{"compound": "ScPt12Sn3", "space_group": "P4/mmm", "system": "neutral H interstitial, 32-atom cell, from the pure elements", "method": "PBEsol", "formation energy E_f [eV]": 0.30}
{"compound": "CsCr5S8", "space_group": "#12", "system": "neutral vacancy on the Cr sublattice (V_Cr) (site 3 of 3), calculated in a cell of 28 atoms", "method": "HSE06", "remark": "not the ground state; doubtful", "calculated largest Eg near the Fermi energy [eV]": 0.842, "calculated energy gap between occupied and unoccupied states [eV]": 0.151}
{"compound": "CaTl2I4(100) surface", "space_group": "#12", "system": "slab thickness = 13.0 Å", "method": "PBEsol", "remark": "doubtful: the cells may differ in a second way, such as a distortion that only some of them made, so their differences needn't come from the stated change", "calculated band-gap energy [eV]": 2.71}
{"compound": "Ba4Sr4Ca5", "space_group": "I4/m", "system": "(100) surface, 7.4 Å film", "method": "r²SCAN+D3(BJ)", "remark": "doubtful: it includes the strain energy of another functional's geometry", "E_surf [J m⁻²]": 0.42}
{"compound": "ScInLa2Se6", "space_group": "#6", "method": "PBEsol", "hole conductivity effective mass (directional harmonic mean) [m_0]": 0.459}
{"compound": "SnPb3", "space_group": "#122", "method": "r²SCAN", "volume [Å3/atom]": 31.2}
{"compound": "Mn4CrO8", "space_group": "#12", "system": "Mn-site Zn (Zn_Mn) (site 2 of 3), on 1 of 8 sublattice sites", "method": "HSE12s", "remark": "not the ground state", "total spin magnetic moment of the cell [μB]": 31, "largest on-site spin moment [μB]": 4.413}
{"compound": "Ta3Ru", "space_group": "#223", "system": "Ru-site Mn (Mn_Ru), on 1 of 8 sublattice sites", "method": "MACE-MPA-0 (machine-learned potential)", "substitutional energy [eV]": 0.62}
{"compound": "B2 TiCo", "space_group": "#221", "system": "Ti-site Bi (Bi_Ti), on 1 of 16 sublattice sites", "method": "PBEsol", "N(E) within ~0.4 eV of EF [states/eV per atom]": 1.130, "spin polarization near EF [%]": 6.52, "total spin magnetic moment of the cell [μB]": 11.19, "largest on-site spin moment [μB]": 0.856}
{"compound": "MgY2Ni", "space_group": "#123", "method": "PET-OMat-S (machine-learned potential)", "G_Hill [GPa]": 24.73, "polycrystalline Young's modulus (Hill) [GPa]": 63.67, "elastic stiffness coefficient c11 [GPa]": 107.1, "elastic stiffness coefficient c12 [GPa]": 38.49, "elastic stiffness coefficient c13 [GPa]": 42.12, "elastic stiffness coefficient c33 [GPa]": 43.97}
{"compound": "Ca3MgIn4", "space_group": "P4/mmm", "system": "(110) surface, 7.9 Å film", "method": "HSEsol", "remark": "doubtful: it includes the strain energy of another functional's geometry", "E_surf [J m⁻²]": 0.69}
{"compound": "BaIr2Sn2", "space_group": "#67", "method": "PBEsol", "N(E) within ~0.4 eV of EF [states/eV per atom]": 0.585}